First-principles data

formula  symmetry  system  method  remark  result  expt.
YInTeSe  R3m, rhombohedral  -  PBEsol  -  formation energy per atom -1.12 eV atom⁻¹  -
HfTiNbVO8  Cm, monoclinic  -  PBE  -  formation energy per atom -2.89 eV atom⁻¹  -
CrAlO2Cl2  Pmm2, orthorhombic  point defect N_O (site 2 of 2), dopant: N, 25%  r2SCAN+rVV10  -  theoretical largest energy gap near the Fermi level 1.574 eV; theoretical gap between the highest occupied and lowest unoccupied levels 0.139 eV  -
SnCuO2  P4mm, tetragonal  2D sheet, N = 2 layers  r²SCAN  -  electron work function 5.23 eV  -
Ga2PSb  R3m, rhombohedral  -  r2SCAN+D3(BJ)-ATM  -  theoretical band-gap energy 0.00 eV  -
antifluorite disodium telluride (111) surface  -  8.2 Å thick  revPBE  -  electron affinity 1.63 eV  -
Ti2Cd  I4/mmm  neutral Ti vacancy, 27-atom cell  AM05  -  near-Fermi-level density of states (DOS, window half-width ≈ 0.4 eV) 0.916 states/eV per atom  -
chromium thiobromide  Pmmn, orthorhombic  2D sheet, N = 2 layers  LDA  -  cleavage energy E_cl 0.16 J m⁻²  -
Mg2Zn3Te5  Cm, monoclinic  point defect Bi_Zn (site 3 of 3), sublattice concentration 1/9  PBEsol  doubtful  M_tot per cell 0.111 μ_B; maximum local spin moment 0.025 μ_B  -
hafnium trialuminide  C2/m, monoclinic  point defect V_Al⁰ (site 1 of 3), 32-atom simulation cell  r²SCAN  -  near-Fermi-level density of states (DOS, window half-width ≈ 0.4 eV) 0.256 states/eV per atom  -
CdZnTe2  R3m, rhombohedral  point defect V_Cd⁰, 28-atom simulation cell  r2SCAN+D3(BJ)  doubtful: the moment doesn't fit the electron count, so bands are partly filled on this k-mesh  M_tot per cell 0.754 μ_B; maximum local spin moment 0.088 μ_B  -
nickel monoaluminide  -  film, in (110) orientation,, about 12 Å thick, with silicon in place of the outermost aluminum  PBE  -  near-Fermi-level density of states (DOS, window half-width ≈ 0.2 eV) 0.395 states/eV per atom  -
SnPtS2Se2  P2/m  sheet, 1 layer  r2SCAN+D3(BJ)  -  CBM effective mass 0.45 m₀  -
NaCu4S4  P-3m1  -  PBEsol  -  formation energy per atom -0.41 eV atom⁻¹  -
MgCdSSe  R3m  As substituting for S, 1 in 7  vdW-DF-C09  doubtful: it includes the strain energy of another functional's geometry  ΔE_sub 2.89 eV  -
Si3C2Ge  I-4m2, tetragonal  -  PBEsol  -  near-Fermi-level density of states (DOS, window half-width ≈ 0.4 eV) 0.208 states/eV per atom  -
1T-platinum disulphide  P-3m1, trigonal  2D sheet, N = 3 layers  HSE06@PBE  -  electron affinity 4.78 eV  -
ZrTiSi2O8  P-4m2, tetragonal  -  PBE+U  doubtful: it includes the strain energy of another functional's geometry  mixing energy relative to TiSiO4 and ZrSiO4 in the F-43m structure 3.864 meV atom⁻¹  -
lonsdaleite (carbon)  P63/mmc, hexagonal  (10-11) surface plane, H-capped slab of thickness 16.4 Å  HSE06@PBE  -  theoretical band-gap energy 2.78 eV  bulk C (phase not stated): band gap 5.4 eV
face-centered cubic cobalt metal (110) surface  -  6.2 Å thick  PBE  -  electron work function 4.50 eV  Co (fcc, Fm-3m): work function 5 eV
Cd2HgSTe2 (010) surface  Imm2, orthorhombic  8.9 Å thick  PET-MAD-S 1.6 (machine-learned potential)  -  specific surface energy 0.25 J m⁻²  -
Cd5HgS2Se4  P3m1  -  PBE  -  B_0 47 GPa  -
Mg2CdZnO4  P3m1, trigonal  point defect V_Zn⁰, 32-atom simulation cell  PBE  -  average outward breathing displacement of the defect's nearest neighbours 0.195 Å; largest displacement of a host atom 0.228 Å  -
GaAlAs2  P3m1  -  PBEsol  -  cell length a 4.000 Å; lattice parameter c 6.587 Å; volumetric mass density 4.484 g cm⁻³; ⟨d_NN⟩ 2.454 Å; average distance from As to its 4 nearest neighbors 2.457 Å  -
Al2GaPAs2  Imm2, orthorhombic  -  PBEsol  -  cell length a 3.960 Å; b 11.88 Å; lattice parameter c 5.602 Å; volumetric mass density 3.836 g cm⁻³; ⟨d_NN⟩ 2.397 Å; average distance from Ga to its 4 nearest neighbors 2.418 Å  -
Cd2I3Cl  R-3m, rhombohedral  point defect Cl_I⁰, 24-atom cell, chemical potentials of the pure elements  LDA  -  formation enthalpy -0.42 eV  -
NiCu5 (100) surface  C2/m, monoclinic  18.4 Å thick  PBE  -  near-Fermi-level density of states (DOS, window half-width ≈ 0.2 eV) 0.459 states/eV per atom  -
SnGe2Te3  Cm, monoclinic  -  PET-MAD-S 1.6 (machine-learned potential)  -  formation energy per atom -0.11 eV atom⁻¹  -
NiAs-type platinum monobismuthide  -  point defect Bi_i⁰, supercell size: 32 atoms, chemical potential limit: Pt-rich  PET-OMat-S (machine-learned potential)  -  formation enthalpy 3.29 eV  -
Bi3SbS6  Cm, monoclinic  -  r2SCAN+D3(BJ)  -  formation energy per atom -0.39 eV atom⁻¹  -
HfSeTe  P3m1, trigonal  2D sheet, N = 2 layers  PBE+D3(BJ)  -  cleavage energy E_cl 0.45 J m⁻²  -
GaBP2  R3m, rhombohedral  point defect V_Ga⁰, biaxially strained by +1% in the (0001) plane ({111} in cubic notation), cell of 28 atoms, elemental reference states  SevenNet-0 (machine-learned potential)  -  formation enthalpy 1.09 eV  -